Calculated properties

Task: estimate the PBEsol on HSE06 geometries result for a pair made of hafnium-site strontium and the oxygen vacancy (SrHf–VO) in ordered Hf0.5Zr0.5O2 (Pc) (polar orthorhombic phase, Hf and Zr in alternate (001) planes, charge +1, spin 1/2, on the O site with 2 Hf and 1 Zr at a mean 2.11 Å, about C1 symmetry, nucleus: Sr with 7 O at 2.30 to 2.72 Å, part of the defect, 2.65 Å from the atom with the most spin) (remark: this charge is never the stable one).
Answer: quadrupole coupling eQVzz/h of ⁸⁷Sr -114 MHz and net spin on the atom (in its Voronoi cell) 0.008 electrons